- zinc-blende BP in F-43m, O on P's site, neutral, 1 unpaired electron: GGA-PBEsol (remark: from a small supercell, whose images affect the defect strongly) separation between the oxygen atom and each of its 3 nearest boron atoms 1.64 angstrom, O–B bond-stretching stiffness for each of the 3 B atoms closest to O 2.2 eV/Å², O–B distance (4th nearest B atom) 2.65 angstrom, bond-stretching force constant k between O and its 4th closest B atom 0.2 eV/Å²